bastnäsite-(La) (lanthanum fluorocarbonate)
functional: DFT-r2SCAN
net spin moment: 0.00 μB/atom